Computed values

compound & space group & case & functional & remark & net magnetic moment μ [μB/atom] \\
\hline
hexagonal B1 Pt4 U1 & P6/mmm, hexagonal & - & WC & - & 0.35 \\
monoclinic Te6 Ti1 V1 Zr1 & Cm, monoclinic & - & MS-B86bl & not the ground state & 0.20 \\
monoclinic S8 Ta2 Ti1 V1 & P2/m, monoclinic & at the lattice parameters of HfTa2VS8 & r2SCAN+rVV10 & - & 0.17 \\
orthorhombic B2 Mn2 Sn1 & Cmmm, orthorhombic & - & DFT-PBEsol & - & 0.15 \\